r2SCAN+rVV10//rev-vdW-DF2 run on HCOOH* → HCOO* + H* on Mo(110) precovered with 5.3 Br/nm², supercell area of 1.12 nm² (remark: the same calculation in rev-vdW-DF2 missed its lab check on clean surfaces' barriers; the layer rearranges into a higher form than its reference, and a lower one may exist; any barrier to entering the layer is left out) finished: energy of the transition state relative to the gas-phase reactant = -0.70 eV
RPBE//rev-vdW-DF2 run on reaction Ru(EtCp)(dmpd)* → Ru(CH3C(CH)CHC(CH2)CH3)(EtCp)* + H* on Ru(0001), dmpd: 2,4-dimethylpentadienyl finished: energy of the transition state relative to the gas-phase reactant = 1.69 eV